{"compound": "ZrWS₂Te₂", "space_group": "P3m1", "system": "under an applied pressure of 6 GPa", "method": "r2SCAN+rVV10", "remark": "without LO-TO splitting", "highest optical phonon frequency at Γ [1/cm]": 400}
{"compound": "TaPtAl", "space_group": "I4mm", "method": "HSE06", "density of states within about 0.2 eV of the Fermi energy [states/eV per atom]": 0.258, "average v_F [10⁵ m/s]": 4.581, "polycrystalline shear modulus in the Voigt-Reuss-Hill approximation [GPa]": 97.07, "Young's modulus E in the Hill approximation [GPa]": 252.7, "single-crystal elastic constant C11 [GPa]": 325.5, "single-crystal elastic constant C12 [GPa]": 160.4}
{"compound": "Al2B2SbAs3", "space_group": "Cm", "method": "r²SCAN", "Sb-site bond length averaged over the 2 nearest neighbours [Å]": 2.316}
{"compound": "BaRuIrAs₂", "space_group": "I-4m2", "method": "HSE06", "remark": "without LO-TO splitting", "highest optical phonon frequency at Γ [1/cm]": 268}
{"compound": "Si₂Al₃", "space_group": "R-3m", "method": "HSE06", "remark": "doubtful: it includes the strain energy of another functional's geometry", "E_f [eV/atom]": 0.25}
{"compound": "TaV₂SiC₄", "space_group": "P3m1", "system": "biaxial ε_∥ = +2%, (10-10) plane", "method": "HISS", "average volume per atom [A^3/atom]": 11.8}
{"compound": "Hf₂ZrWN₄", "space_group": "Pmm2", "method": "PBEsol", "average volume per atom [A^3/atom]": 11.0}
{"compound": "Ta2P3", "space_group": "P-6m2", "system": "on the lattice of Mo2P3", "method": "HSE06", "remark": "without LO-TO splitting", "highest optical phonon frequency at Γ [1/cm]": 677}
{"compound": "CuAl₂SbSe₂", "space_group": "I-4m2", "method": "r²SCAN", "hole eff. mass (directional harmonic avg.) [m_0]": 0.312}
{"compound": "1T-palladium ditelluride", "system": "uniaxially strained by +2% along [11-20], zero transverse strain", "method": "SevenNet-l3i5 (machine-learned potential)", "remark": "without LO-TO splitting", "highest optical phonon frequency at Γ [1/cm]": 156}
{"compound": "Mg₅Li", "space_group": "P-62m", "method": "LAK", "density of states within about 0.2 eV of the Fermi energy [states/eV per atom]": 0.296}
{"compound": "V2MoIr", "space_group": "Fm-3m", "method": "HSE06", "bulk modulus B_0 [GPa]": 286}
{"compound": "LiScIrAs", "space_group": "F-43m", "method": "WC", "density of states within about 0.2 eV of the Fermi energy [states/eV per atom]": 0.080}
{"compound": "Ti₂Mo", "space_group": "I4/mmm", "method": "r²SCAN", "density of states within about 0.2 eV of the Fermi energy [states/eV per atom]": 1.530, "average v_F [10⁵ m/s]": 2.743}
{"compound": "VCuNi", "space_group": "P-6m2", "method": "LDA", "density of states within about 0.2 eV of the Fermi energy [states/eV per atom]": 0.880, "average v_F [10⁵ m/s]": 2.974}
{"compound": "Cs2ZnCl2F3", "space_group": "Cmmm", "method": "PBEsol", "E_f [eV/atom]": -2.00}
{"compound": "Mo₂RhNi", "space_group": "Pmmm", "method": "PBEsol", "average volume per atom [A^3/atom]": 13.5}
{"compound": "Zr₄GaN₃", "space_group": "Pm-3m", "method": "TM", "E_f [eV/atom]": -1.11}
{"compound": "Au₃VTe₄", "space_group": "P-43m", "method": "RS-DDH", "theoretical bandgap [eV]": 0.95}
{"compound": "TiPt3S6Te2", "space_group": "P3m1", "method": "r2SCAN+D3(BJ)", "E_f [eV/atom]": -0.29}
{"compound": "NbV₂C", "space_group": "Cmcm", "method": "r²SCAN", "E_f [eV/atom]": -0.45}
{"compound": "HRhS₂", "space_group": "Pmn2₁", "system": "biaxial ε_∥ = -1%, (010) plane", "method": "BEEF-vdW", "lowest q = 0 optical phonon frequency ν_opt (minus sign if imaginary) [1/cm]": 84.27}
{"compound": "SrPtZn", "space_group": "P-6m2", "method": "PET-OMAD-S (machine-learned potential)", "remark": "without LO-TO splitting", "highest optical phonon frequency at Γ [1/cm]": 207}
{"compound": "GaAl₂P₂Sb", "space_group": "I-4m2", "system": "under an applied pressure of 1 GPa", "method": "HSE12", "theoretical lowest direct band-gap energy E_dir [eV]": 1.988}
{"compound": "Na₂InYIBr₅", "space_group": "P1", "system": "constrained to the Na₂InSbIBr₅ lattice", "method": "HSE06", "theoretical bandgap [eV]": 3.95}
{"compound": "CaCu₄Zn₂", "space_group": "I4/mmm", "method": "HSE06", "E_f [eV/atom]": -0.13}
{"compound": "CuAu₂Zn", "space_group": "I-4m2", "method": "PBEsol", "remark": "without LO-TO splitting", "highest optical phonon frequency at Γ [1/cm]": 168}
{"compound": "MgBe₂ZnS₄", "space_group": "P-42m", "system": "biaxial ε_∥ = +1%, (001) plane", "method": "GW (G0W0 from HSE06)", "theoretical bandgap [eV]": 4.97}
{"compound": "Ba4Te3O", "space_group": "Pm-3m", "method": "HSE06", "theoretical bandgap [eV]": 1.85}
{"compound": "KAgC2", "space_group": "P4/mmm", "method": "r²SCAN", "lowest q = 0 optical phonon frequency ν_opt (minus sign if imaginary) [1/cm]": 64.02, "orientationally averaged electronic relative permittivity ε_r,∞": 3.302, "zero-frequency electronic refractive index (directional average)": 1.817, "birefringence Δn (n_e − n_o)": 0.474}
{"compound": "Pd₂Se₂IBr₃", "space_group": "Pm", "method": "HSE06", "theoretical lowest direct band-gap energy E_dir [eV]": 0.992}
{"compound": "SrCaCl2Br2", "space_group": "P-1", "method": "SCAN", "remark": "doubtful: it includes the strain energy of another functional's geometry", "E_f [eV/atom]": -2.62}